Computed values

phonons alone in r²SCAN, at 300 K predicts that Zr₃B₄S (#194) has a mean free path of conduction electrons at 300 K with the r2SCAN meta-GGA of 29.0 nm.
phonons alone in r²SCAN, at 300 K predicts that SrCuSi (#194) has a mean free path of conduction electrons at 300 K with the r2SCAN meta-GGA of 7.1 nm.
phonons alone in r²SCAN, at 300 K gives Li₂PdAg₂ (#166) a mean free path of conduction electrons at 300 K with the r2SCAN meta-GGA of 29.7 nm.
phonons alone in r²SCAN, at 300 K gives HfNb₆Mo₅ (#156) a mean free path of conduction electrons at 300 K with the r2SCAN meta-GGA of 5.5 nm.